{"compound": "CaIn2Te4", "space_group": "No. 97", "method": "r2SCAN+rVV10", "volume [Å³ per atom]": 34}
{"compound": "LiGd2MnO6", "space_group": "No. 14", "method": "PBE", "density [g/cm³]": 7.05, "energy above competing phases [meV/atom]": 53, "cohesive energy [eV/atom]": 5.74, "states at Fermi level [per eV per atom]": 0.49}